1. Nd2Ga2Se [R-3m, #166]: DFT-HSE06 (remark: 4f moments left out) magnetic moment 0.00 μB/atom